Computed values

Hf2N2S (P63/mmc); PBE; hole mass (harmonic mean over directions): 0.438 m_e